{"compound": "Sr2Co(SeO3)2Cl2", "space_group": "P21/c", "method": "r2SCAN+U", "closest Se–O contact distance [Å]": 1.67, "closest Co–O contact distance [Å]": 2.09, "closest Co–Cl contact distance [Å]": 2.50, "closest Sr–O contact distance [Å]": 2.51}